formula, symmetry, method, B0 [GPa]
Zr2HfCu3, P4/mmm, DFT (PBEsol), 134
hexagonal Cr3GaC2, P63/mmc, PET-OMat-S (machine-learned potential), 180